RPBE ΔSCF on r²SCAN+rVV10 geometries gives a surface W atom (bonded to 10 W, and to O of the adsorbate; level with the adsorbate-free surface's top heavy atom; one of 2 alike) beside reacted SOCl2 (split into S (on W), O (on W) and 2 × Cl (on W)) on pristine tungsten (110) substrate (adsorbed at a surface density of 0.88 × 10¹⁴ per cm²) (remark: its lab check passed, but had no case like this; other products may be lower) a W 4f7/2 binding energy (referenced to the Fermi level, calibrated to one measured line) of 31.33 eV and a W 4f7/2 core-level shift with respect to the substrate line of -0.06 eV.